At the AM05 level, monoclinic strontium peroxide in #15 (-0.75% (001) biaxial strain) shows a calculated smallest direct gap of 3.143 eV. At the LDA level, AlSiCN in P3m1 (+1.5% biaxial strain in the (11-20) plane) shows an atomic volume of 10 A^3/atom. At the LDA level, In2Ga2Se3Te in Cm shows a calculated E_gap of 0.3 eV. According to HSE06, monoclinic CoGeSTe in #8 has an atomic volume of 20 A^3/atom.